Calculated properties

According to r2SCAN, monoclinic CuTi$_{8}$N$_{4}$ [C2/m] has a DOS at the Fermi level of 0.55 per eV per atom.
At the r2SCAN+rVV10 level, cubic Cs$_{2}$LiPuAt$_{6}$ [Fm-3m] shows a ⟨V$_{Bader}$⟩(Cs) of 44.7 Å3, a ⟨V$_{Bader}$⟩(Li) of 4.2 Å3, a ⟨V$_{Bader}$⟩(Pu) of 23.3 Å3 and a ⟨V$_{Bader}$⟩(At) of 57.9 Å3.
At the r2SCAN level, tetragonal Co$_{2}$PdPt$_{9}$ [P4/mmm] shows a ⟨V$_{Bader}$⟩(Co) of 9.7 Å3, a ⟨V$_{Bader}$⟩(Pd) of 13.6 Å3 and a ⟨V$_{Bader}$⟩(Pt) of 16.0 Å3.
According to r2SCAN+rVV10, rhombohedral BaCd$_{3}$Br$_{8}$ [R-3m] has a CBM effective mass of 0.34 m_e.
At the r2SCAN level, monoclinic V$_{2}$Ga$_{3}$Al$_{4}$ [C2/m] shows a R at λ = 450 nm of 56 %, a R at λ = 550 nm of 57 %, a R at λ = 633 nm of 57 % and a R at λ = 650 nm of 57 %.
According to r2SCAN+U, LiIn2CrCl6 [Fm-3m] has a first-neighbor distance r(Cr–Cl) of 2.36 Å, a first-neighbor distance r(Li–Cl) of 2.55 Å and a first-neighbor distance r(In–Cl) of 3.47 Å.
According to r2SCAN+rVV10, tetragonal K$_{4}$Tc$_{2}$OCl$_{10}$ [I4/mmm] has a net spin moment of 0.00 μ_B/atom.
According to r2SCAN+rVV10, C4H5DyN2O7S [P21/c, No. 14] has an electric field gradient (EFG) V$_{zz}$ at sulfur nuclei of 2.03 ×10²¹ V/m², an asymmetry parameter η of the S EFG tensor of 0.97, a size of the S NMR quadrupolar coupling C$_{Q}$ of 3.40 MHz and a highest-frequency S NQR line of 1.95 MHz.
At the r2SCAN+rVV10 level, monoclinic Cs$_{2}$MgU$_{2}$Te$_{6}$ [C2/m] shows a first-neighbor distance r(Mg–Te) of 3.02 Å, a first-neighbor distance r(U–Te) of 3.05 Å and a first-neighbor distance r(Cs–Te) of 3.80 Å.
At the r2SCAN+rVV10 level, BaCaCdP2 [Cmc21] shows a conduction-band density-of-states effective mass of 0.55 m_e, an effective conduction band density of states (300 K) of 1e+19 per cm³, an energy of the next conduction band above the lowest one of 0.79 eV, a hole eff. mass of 0.57 m_e, a m$_{h}$* (DOS) of 0.85 m_e and an effective density of states for holes at room temperature of 2e+19 per cm³.
At the r2SCAN level, monoclinic Li$_{2}$Bi(CO$_{3}$)(PO$_{4}$) [P2$_{1}$] shows a calculated min. direct gap (incl. SOC) of 3.55 eV.
At the r2SCAN level, cubic Mg$_{2}$RhAu [Fm-3m] shows a calculated E$_{g}$^SOC of 0.00 eV.
According to r2SCAN, tetragonal Zr$_{2}$Pt$_{9}$Au [P4/mmm] has a resistivity × MFP, worst axis of 18.4 ×10⁻¹⁶ Ω m².
At the r2SCAN level, monoclinic Sc$_{4}$Pd$_{3}$Zn$_{2}$ [C2/m] shows a DOS at the Fermi level of 0.56 per eV per atom.
At the r2SCAN+rVV10 level, triclinic PaSe$_{2}$BrCl [P-1] shows an occupied Br 4p band centre relative to the VBM of -4.09 eV, a 3p orbital population per Cl atom (occupied states) of 5.2 and an occupied Cl 3p band centre relative to the VBM of -4.90 eV.
At the r2SCAN level, hexagonal CrBe$_{2}$ [P6$_{3}$/mmc] (remark: With all its spins parallel, the crystal lies 369 meV per spin above this order in r2SCAN, which is far less than in the model. So its spins don't follow the model, and none of these values can be relied on; may be wrong, to judge by measurements) shows an avg. spin mag. moment per Cr (own + induced) of 2.55 Bohr magnetons.